DFT results

Crystal	Symmetry	System	Theory	Remark	Result
MnFe$_{2}$Pd$_{4}$Ni$_{5}$	P4/mmm	Zn incorporated on the Mn sublattice, substitution level 1/4	r2SCAN meta-GGA	-	electronic DOS in a window of about ±0.4 eV centered on the Fermi energy 0.611 states/eV per atom; spin polarization P close to the Fermi level -49.63 %; total spin magnetic moment of the cell 55.42 Bohr magnetons; maximum spin magnetic moment on a single atom 3.651 Bohr magnetons
V$_{3}$C$_{2}$	R$\bar{3}$c	-	r2SCAN meta-GGA	-	electronic DOS in a window of about ±0.4 eV centered on the Fermi energy 0.548 states/eV per atom
titanium disilicide (TiSi$_{2}$)	P3$_{2}$12	Ge incorporated on the Ti sublattice, substitution level 1/9	HSE06 hybrid DFT	-	electronic DOS in a window of about ±0.4 eV centered on the Fermi energy 0.306 states/eV per atom
TiVO$_{3}$	P1	Pt incorporated on the Ti sublattice (site 3 of 4), substitution level 1/8	HSE06 hybrid DFT	not the ground state	electronic DOS in a window of about ±0.4 eV centered on the Fermi energy 0.019 states/eV per atom; total spin magnetic moment of the cell 18 Bohr magnetons; maximum spin magnetic moment on a single atom 2.102 Bohr magnetons
cupric oxide (CuO)	P4$_{2}$/mmc	Br incorporated on the O sublattice, substitution level 1/16	r2SCAN+rVV10	-	electronic DOS in a window of about ±0.4 eV centered on the Fermi energy 0.556 states/eV per atom
Sr$_{2}$Mg$_{5}$Si$_{3}$	Cmm2	-	HSE06 hybrid DFT	-	electronic DOS in a window of about ±0.4 eV centered on the Fermi energy 0.204 states/eV per atom
Zr$_{4}$NiZn$_{3}$	P4/mmm	Hg incorporated on the Zn sublattice (site 2 of 2), substitution level 1/12	vdW-DF2	-	electronic DOS in a window of about ±0.4 eV centered on the Fermi energy 0.846 states/eV per atom
NbRuIr$_{2}$	P4/mmm	-	r2SCAN+SOC	-	electronic DOS in a window of about ±0.4 eV centered on the Fermi energy 0.658 states/eV per atom
Pb2TiNbO6	Fm-3m	Al substituting for Pb, 1 in 8	HISS	-	electronic DOS in a window of about ±0.4 eV centered on the Fermi energy 0.179 states/eV per atom
Ti$_{4}$Pt$_{3}$	R$\bar{3}$	neutral H interstitial defect, 28-atom supercell	DFT (PBEsol)	-	electronic DOS in a window of about ±0.4 eV centered on the Fermi energy 1.038 states/eV per atom
TaRu$_{3}$B	Pm$\bar{3}$m	neutral Ta self-interstitial, 40-atom supercell	BLYP	-	electronic DOS in a window of about ±0.4 eV centered on the Fermi energy 0.398 states/eV per atom
Sr$_{2}$AgCu$_{3}$P$_{4}$	P$\bar{4}$m2	-	rev-vdW-DF2	-	electronic DOS in a window of about ±0.4 eV centered on the Fermi energy 0.349 states/eV per atom
SrNi$_{4}$O$_{8}$	R$\bar{3}$m	Si incorporated on the O sublattice (site 1 of 2), substitution level 1/16	vdW-DF-cx	-	electronic DOS in a window of about ±0.4 eV centered on the Fermi energy 0.524 states/eV per atom; spin polarization P close to the Fermi level 28.54 %; total spin magnetic moment of the cell 7.899 Bohr magnetons; maximum spin magnetic moment on a single atom 1.332 Bohr magnetons
Ti2Mo2S5Te3	P3m1	neutral Te vacancy (site 3 of 3), 36-atom cell	HSE03	-	electronic DOS in a window of about ±0.4 eV centered on the Fermi energy 0.320 states/eV per atom
UNi$_{4}$Zn	F$\bar{4}$3m	Ga incorporated on the Zn sublattice, substitution level 1/4	HSE06 hybrid DFT	-	electronic DOS in a window of about ±0.4 eV centered on the Fermi energy 0.675 states/eV per atom
Ba2Au3Sn4Ge	P-4m2	-	HISS	-	electronic DOS in a window of about ±0.4 eV centered on the Fermi energy 0.312 states/eV per atom